Computed values

Within HSE, Np2H4S (R-3m) is found to have a calculated least direct gap of 1.96 eV.
Ba5Sn2P6 (Pbam) was studied in HSE, where its calculated least direct gap equals 0.79 eV, its calculated band gap with spin-orbit coupling equals 0.78 eV and its calculated least direct gap with spin-orbit coupling equals 0.78 eV.
Within HSE, GdLu3S6 (P21/m) is found to have a calculated least direct gap of 1.77 eV.
LiNdP4N8 (Pnma) was studied in HSE (remark: 4f levels left out), where its calculated least direct gap equals 4.92 eV.
Within r²SCAN+rVV10, Cs2NaSmBr6 (Fm-3m) (remark: 4f levels left out) is found to have a calculated least direct gap of 4.64 eV.
Within HSE, Ca3Cr2H12 (P-3m1) is found to have a calculated least direct gap of 4.07 eV.
Within HSE, Rb3KCd2H8 (P-3m1) is found to have a calculated least direct gap of 5.07 eV and a calculated band gap with spin-orbit coupling of 4.76 eV.
RbNa3Ca4Br12 (Im-3) was studied in HSE, where its calculated least direct gap equals 5.70 eV, its calculated band gap with spin-orbit coupling equals 5.53 eV and its calculated least direct gap with spin-orbit coupling equals 5.53 eV.
Zn2Sn2As3N (C2) was studied in HSE, where its calculated least direct gap equals 0.28 eV, its calculated band gap with spin-orbit coupling equals 0.25 eV and its calculated least direct gap with spin-orbit coupling equals 0.27 eV.
SmTiO3Cl (C2/m) was studied in HSE (remark: 4f levels left out), where its calculated least direct gap equals 5.00 eV.
V4O5F7 (P1) was studied in r²SCAN+U, where its calculated least direct gap equals 1.15 eV.
CsUNbO6 (P2_1/c) was studied in HSE, where its calculated least direct gap equals 4.27 eV, its calculated band gap with spin-orbit coupling equals 3.91 eV and its calculated least direct gap with spin-orbit coupling equals 3.91 eV.